Calculated properties

Task: estimate the optB88-vdW//rev-vdW-DF2 result for SiF2I2(ads) → SiFI2(ads) + F(ads) on HfSi(210) (Si termination, b < c < a setting) (remark: the same calculation in rev-vdW-DF2 missed its lab check; it probably has a faster way to split).
Answer: transition-state level on the energy profile, with the gas-phase reactant as zero -1.35 eV

Task: estimate the r2SCAN+rVV10//rev-vdW-DF2 result for bond cleavage in N<sub>2</sub>H<sub>4</sub>* to yield NH<sub>2</sub>NH* and H* on Mo(110) with an acetylacetonate adlayer of 2.3 ligands nm⁻² (1.75 nm² cell, acac: acetylacetonate) (remark: the same calculation in rev-vdW-DF2 missed its lab check on clean surfaces' barriers; the layer has a lower arrangement that the search missed; any barrier to entering the layer is left out).
Answer: transition-state level on the energy profile, with the gas-phase reactant as zero -0.83 eV